Computed values

Crystal & Space group & System & Theory & Remark & Result \\
\hline
monoclinic Sr2AgAl(010) surface & No. 11 & 7.0 Å thin film & PET-OMAD-S (machine-learned potential) & - & surface formation energy 0.6 J/m^2 \\
Sr3Ca3As4P2 & P-62m & neutral Ca-on-Sr antisite, 36-atom cell, from the pure elements & HSE06 & doubtful: it includes the strain energy of another functional's geometry & E_f 0.0 eV \\